Computed values

Q: What does DFT-r2SCAN give for the (100) facet of intermetallic WIr [Pmma]?
A: The r2SCAN molecular adsorption energy of H<sub>2</sub>O is -0.76 eV.

Task: estimate the DFT-r2SCAN result for Mg<sub>4</sub>ScHf<sub>3</sub>N<sub>8</sub> (magnesium scandium hafnium nitride) [R-3m].
Answer: mass density 7.37 g/cm³, energy above the lowest-energy combination of other phases 64 meV per atom, cohesive energy of the solid 5.86 eV/atom and density of states at the Fermi energy 0.24 per eV per atom

Task: estimate the r2SCAN+rVV10 result for the (001) facet of Zr<sub>2</sub>S (zirconium sulfide) [Pnma].
Answer: surface energy 1.75 J/m²

Task: estimate the DFT-r2SCAN result for the (0001) facet of intermetallic CaNi<sub>5</sub>Pt<sub>42</sub> [P-6m2] (remark: on the CaPt3 side of (0001), O next to Ca and Pt, H to Pt).
Answer: r2SCAN final-state (FS) energy of H<sub>2</sub>O split into neighbouring adsorbates -0.85 eV